Task: estimate the r2SCAN result for MgSnSiO5 (C2/c, #15).
Answer: main component Vzz of the EFG tensor at Si -1.41 ×10²¹ V/m² and asymmetry parameter of the electric field gradient at Si 0.60